* loss of one H atom from adsorbed NH3 to the Ru(0001) surface, leaving NH2* and H*, at a CH3 precoverage of 6.9 per nm², supercell area of 1.02 nm²: rev-vdW-DF2 dTS(N-H), breaking bond 1.56 Å, modulus of the imaginary harmonic frequency of the transition structure on a rigid slab 1134 cm-1, net adsorbate charge at the transition state from Bader analysis -0.31 e, ZPE correction to Ea,fwd -0.27 eV